Calculated properties

Calculations on the spinel CoCr₂O₄ (311) surface with DFT-r2SCAN (remark: may be polar) yield a surface energy γ of 1.90 J m⁻². With DFT-r2SCAN, we obtain for monoclinic ordered Na₀.₂₅Li₀.₇₅VO₃ (C2, monoclinic) an atomic volume of 12.3 A^3/atom. With r2SCANh, we obtain for triclinic Ba₂₃SnMo₈O₄₈ (P1, triclinic) a calculated band gap of 2.48 eV. With DFT-r2SCAN, we obtain for orthorhombic TaCo (Pnma, orthorhombic) a D_calc of 14.01 g/cm3, a decomposition energy (negative if stable) of 69 meV atom⁻¹, a cohesive energy per atom of 6.48 eV per atom and a total DOS at the Fermi energy of 0.34 per eV per atom.